Simulation summary

Within TPSS, monoclinic GeSi2 [#12] (under uniaxial strain of +2.4% in the [100] direction) is found to have an energy relative to the unstrained cell of 6.039 meV/atom and a uniaxial stress, positive in tension of 3.771 GPa. A sheet of Fe2SSe (+3% uniaxial strain along a shortest lattice vector, other dimensions held) was studied in PET-OMat-S+D3(BJ) (machine-learned potential), where its energy relative to the unstrained cell equals 5.421 meV/atom and its uniaxial stress, positive in tension equals 1.813 N/m. PbGePBr [Pmn21] (-2% biaxial strain in the (010) plane) was studied in DFT (LDA), where its energy relative to the unstrained cell equals 5.590 meV/atom and its mean in-plane stress, positive in tension equals -1.920 GPa. hexagonal Si3As3N [#176] (under biaxial strain of -1.5% in the (0001) plane) was studied in DFT-PBEsol, where its energy relative to the unstrained cell equals 2.829 meV/atom and its mean in-plane stress, positive in tension equals -1.440 GPa.